HSE12s predicts that a (110) slab of MgLa2Al (space group Fm-3m, no. 225) (d_slab = 8.1 Å) has an electron work function of 3.34 eV.